DFT (r2SCAN) predicts that an ordered alloy with Ga substituting for 1 of 16 Si atoms in Si [Fd-3m] (Si15Ga (F-43m), uncharged cell, stretched in the [111] direction with all other strains free to relax) has a shortest Si-Si distance (among the unstrained crystal's neighbours, at the highest stress) of 2.37 Å, a longest Si-Si distance (among the unstrained crystal's neighbours, at the highest stress) of 2.87 Å, a shortest Si-Ga distance (among the unstrained crystal's neighbours, at the highest stress) of 2.49 Å and a longest Si-Ga distance (among the unstrained crystal's neighbours, at the highest stress) of 2.70 Å.